At the r2SCAN+rVV10 and r2SCAN level, trigonal TiP2O6F2 (P-3m1) shows an average ion-clamped dielectric constant of 3.19.